1. interstitial oxygen in an a-Al2O3 stack contacted on both sides by TiN(001) electrodes, 7.4 Å from the electrode's outer plane at interface 1, in the amorphous Al2O3, 8.6×10¹³ per cm²: LAK (remark: one site in one model; includes another atom's leaving its site) charge state adopted at the electrode's Fermi energy -2 e, change in the electrode's Bader electron count caused by the defect -1.34, Bader partial charge of O -1.69 e
2. extra H atom at an interstitial site in an m-ZrO2(010) stack between TiN(001) electrodes, O-enriched by 5.5 per nm², in monoclinic ZrO2, 10.9 Å from the outermost electrode plane at interface 1, 9.2×10¹³ cm⁻²: HSE (remark: one site in one model) charge state adopted at the electrode's Fermi energy 1 e, change in the electrode's Bader electron count caused by the defect 0.39, nearest-neighbour distance of the H atom (H–O) 0.970 Å, Bader partial charge of H 0.60 e
3. substitutional La_Hf in the TiN(001)-electrode/a-HfO2/TiN(001)-electrode stack, 6-fold O-coordinated site in a-HfO2, 8.5 Å from the electrode's outermost plane at interface 2, 8.6×10¹³ cm⁻²: LAK (remark: one site in one model) charge state adopted at the electrode's Fermi energy -1 e, change in the electrode's Bader electron count caused by the defect -0.43, Bader partial charge of La 2.20 e
4. oxygen vacancy in an O-excess (5.6 nm⁻²) stack of monoclinic HfO2(010) between Mo(110) electrodes, in m-HfO2, 7.3 Å from the outermost atomic plane of the electrode at interface 1, coordinated by 3 Hf, 9.4×10¹³ cm⁻²: LAK (remark: one site in one model; another charge is nearly as low) charge state adopted at the electrode's Fermi energy 1 e, change in the electrode's Bader electron count caused by the defect 0.40